{"compound": "GaN", "space_group": "P63mc", "system": "ordered alloy with Sc on 1 of 4 Ga sites, wurtzite structure, neutral Ga3ScN4 cell of symmetry P3m1, Sc fills whole (0001) planes, in tension along [0001], other stresses relaxed", "method": "HSE06 on r2SCAN geometries", "remark": "not checked against measurements; earlier instabilities weren't tested", "theoretical tensile strength (estimated at the strain of the r2SCAN stress peak) [GPa]": 30.9}
{"compound": "AlN", "space_group": "P63mc", "system": "B4 phase, fixed isotropic pressure 4 GPa, tensile axis [2-1-10], all other stresses relaxed, hydrostatic state as the reference for stress and strain", "method": "GGA-PBEsol", "remark": "not checked against measurements", "ideal tensile strength (first maximum of the true stress) [GPa]": 29.0, "ε_eng at peak tensile stress [%]": 14.2}
{"compound": "Al3Sc", "space_group": "Pm-3m", "system": "L12 structure, in tension along [100], other stresses relaxed", "method": "RPBE", "remark": "the same calculation in r2SCAN missed its lab check; in r2SCAN an instability sets in before the peak", "ideal tensile strength (first maximum of the true stress) [GPa]": 16.2}
{"compound": "Mo", "space_group": "Im-3m", "system": "under a constant hydrostatic pressure of 4 GPa, in tension along [100], other stresses relaxed, stress and strain counted from the hydrostatic state", "method": "GGA-PBEsol", "remark": "not checked against measurements", "ideal tensile strength (first maximum of the true stress) [GPa]": 31.1, "ε_eng at peak tensile stress [%]": 12.5}
{"compound": "In", "space_group": "I4/mmm", "system": "body-centred tetragonal structure, in tension along [100], other stresses relaxed", "method": "RPBE", "remark": "the same calculation in r2SCAN missed its lab check; in r2SCAN the structure is unstable, or nearly so, even before it's strained; so low a stress is rough, and there may be a later peak; the functionals may not fail in the same way; earlier instabilities weren't tested", "ideal tensile strength (first maximum of the true stress) [GPa]": 0.65}
{"compound": "Ge", "space_group": "Fd-3m", "system": "under a constant hydrostatic tension of 2 GPa, in tension along [111], other stresses relaxed, stress and strain counted from the hydrostatic state", "method": "GGA-PBEsol", "remark": "not checked against measurements", "ideal tensile strength (first maximum of the true stress) [GPa]": 11.6, "ε_eng at peak tensile stress [%]": 17.5}
{"compound": "HfO2", "space_group": "P21/c", "system": "baddeleyite structure, axes a < b < c, β = 100°, in tension along [001], other stresses relaxed", "method": "HSE06 on r2SCAN geometries", "remark": "the same calculation in r2SCAN missed its lab check", "theoretical tensile strength (estimated at the strain of the r2SCAN stress peak) [GPa]": 15.5}
{"compound": "Si", "space_group": "Fd-3m", "system": "ordered alloy formed by replacing 1 out of every 16 Si atoms with C, electrically neutral F-43m cell of Si15C, tensile test along [111], fully relaxed apart from the imposed strain", "method": "r²SCAN", "remark": "not checked against measurements; the structure may change to another form before the highest stress; earlier instabilities weren't tested", "ideal tensile strength (first maximum of the true stress) [GPa]": 17.2, "ε_eng at peak tensile stress [%]": 20, "relative change in theoretical tensile strength σth vs. the pure host [%]": -19.7}
{"compound": "C", "space_group": "Fd-3m", "system": "uniaxial tension along [111] superimposed on a constant hydrostatic pressure of 4 GPa, other stress components relaxed, stress and strain relative to the hydrostatic state", "method": "GGA-PBEsol", "remark": "not checked against measurements", "ideal tensile strength (first maximum of the true stress) [GPa]": 93.0, "ε_eng at peak tensile stress [%]": 13.4}
{"compound": "perfect crystal of fcc Cu", "system": "pulled normal to (210) at 0 K with the lateral lattice held and no shear, in its smallest cell, which allows no slip", "method": "RPBE", "remark": "not checked against measurements", "highest normal stress reached in ideal tensile deformation [GPa]": 17.2}
{"compound": "AsIn", "space_group": "F-43m", "system": "under uniaxial tension along [111], all other stress components relaxed", "method": "r²SCAN", "remark": "this method missed its lab check", "ideal tensile strength (first maximum of the true stress) [GPa]": 10.4, "ideal strength normalized by Young's modulus": 0.110}
{"compound": "CaF2", "space_group": "Fm-3m", "system": "CaF2-type, under uniaxial tensile stress along [110]", "method": "RPBE", "remark": "the same calculation in r2SCAN missed its lab check; in r2SCAN an instability sets in before the peak", "ideal tensile strength (first maximum of the true stress) [GPa]": 7.30}
{"compound": "O2Si", "space_group": "P3121", "system": "low-quartz structure, tension ∥ [10-1-1], all other σij = 0", "method": "RPBE", "remark": "the same calculation in r2SCAN missed its lab check; the structure may change to another form before the highest stress; the functionals may not fail in the same way; the indices depend on the axes' setting, which may be turned 180° about c from the usual one", "ideal tensile strength (first maximum of the true stress) [GPa]": 42.0}
{"compound": "CeO2", "space_group": "Fm-3m", "system": "fluorite-type structure, in tension along [110], other stresses relaxed", "method": "GGA-PBEsol", "remark": "the same calculation in r2SCAN missed its lab check; in r2SCAN an instability sets in before the peak", "ideal tensile strength (first maximum of the true stress) [GPa]": 19.4}
{"compound": "AsGa", "space_group": "F-43m", "system": "under uniaxial tension along [211], all other stress components relaxed", "method": "HSE06 on r2SCAN geometries", "remark": "the same calculation in r2SCAN missed its lab check; a rough estimate, from a coarse k-mesh", "theoretical tensile strength (estimated at the strain of the r2SCAN stress peak) [GPa]": 13.9}
{"compound": "Si2Ti", "space_group": "Fddd", "system": "structure type C54, axis convention c > a > b, tensile axis [110], other σij = 0", "method": "GGA-PBEsol", "remark": "the same calculation in r2SCAN missed its lab check", "ideal tensile strength (first maximum of the true stress) [GPa]": 26.4}
{"compound": "AlNi", "space_group": "Pm-3m", "system": "under uniaxial tension along [111], all other stress components relaxed", "method": "GGA-PBEsol", "remark": "the same calculation in r2SCAN missed its lab check; in r2SCAN an instability sets in before the peak", "ideal tensile strength (first maximum of the true stress) [GPa]": 23.4}
{"compound": "AlTi", "space_group": "P4/mmm", "system": "L10 structure, in tension along [001], other stresses relaxed", "method": "RPBE", "remark": "the same calculation in r2SCAN missed its lab check; in r2SCAN an instability sets in before the peak", "ideal tensile strength (first maximum of the true stress) [GPa]": 26.5}
{"compound": "InP", "space_group": "F-43m", "system": "under a constant hydrostatic pressure of 4 GPa, in tension along [100], other stresses relaxed, stress and strain counted from the hydrostatic state", "method": "r²SCAN", "remark": "not checked against measurements; in r2SCAN an instability sets in before the peak", "ideal tensile strength (first maximum of the true stress) [GPa]": 23.0, "ε_eng at peak tensile stress [%]": 32.5}
{"compound": "Au", "space_group": "Fm-3m", "system": "under uniaxial tension along [110], all other stress components relaxed", "method": "GGA-PBEsol", "remark": "the same calculation in r2SCAN missed its lab check; so low a stress is rough, and there may be a later peak", "ideal tensile strength (first maximum of the true stress) [GPa]": 1.36}
{"compound": "Ga2O3", "space_group": "C2/m", "system": "β-Ga2O3 type, a > c > b, monoclinic angle 104°, [010] tension, other stress components relaxed", "method": "RPBE", "remark": "the same calculation in r2SCAN missed its lab check; in r2SCAN an instability sets in before the peak", "ideal tensile strength (first maximum of the true stress) [GPa]": 18.3}
{"compound": "Ru", "space_group": "P63/mmc", "system": "under uniaxial tension along [10-10], all other stress components relaxed", "method": "GGA-PBEsol", "remark": "the same calculation in r2SCAN missed its lab check", "ideal tensile strength (first maximum of the true stress) [GPa]": 42.7}
{"compound": "interstitial P at the Σ7 (321)[-111] symmetric tilt grain boundary in bcc W", "system": "one P atom per 0.38 nm² of boundary, pulled along its normal at 0 K with the lateral lattice held, 60-site bicrystal 5.5 Å across at its narrowest with boundaries 13 Å apart", "method": "GGA-PBEsol", "remark": "not checked against measurements; usually a few % past an instability", "highest normal stress reached in ideal tensile deformation [GPa]": 31.2}
{"compound": "TiN", "space_group": "Fm-3m", "system": "under a constant hydrostatic tension of 2 GPa, in tension along [100], other stresses relaxed, stress and strain counted from the hydrostatic state", "method": "RPBE", "remark": "not checked against measurements; in r2SCAN an instability sets in before the peak", "ideal tensile strength (first maximum of the true stress) [GPa]": 26.9, "ε_eng at peak tensile stress [%]": 12.5}
{"compound": "NTa", "space_group": "P-6m2", "system": "WC-type, [0001] tension under a constant hydrostatic pressure of 8 GPa, other stress components relaxed, stress and strain relative to the hydrostatic state", "method": "RPBE", "remark": "not checked against measurements; in r2SCAN an instability sets in before the peak", "ideal tensile strength (first maximum of the true stress) [GPa]": 115.6, "ε_eng at peak tensile stress [%]": 32.5}
{"compound": "Ir", "space_group": "Fm-3m", "system": "under uniaxial tension along [211], all other stress components relaxed", "method": "GGA-PBEsol", "remark": "the same calculation in r2SCAN missed its lab check; in r2SCAN an instability sets in before the peak", "ideal tensile strength (first maximum of the true stress) [GPa]": 42.8}
{"compound": "Co", "space_group": "P63/mmc", "system": "uniaxial tension along [2-1-10] superimposed on a constant hydrostatic pressure of 4 GPa, other stress components relaxed, stress and strain relative to the hydrostatic state", "method": "GGA-PBEsol", "remark": "not checked against measurements; the functionals may not fail in the same way", "ideal tensile strength (first maximum of the true stress) [GPa]": 14.3, "ε_eng at peak tensile stress [%]": 8.4}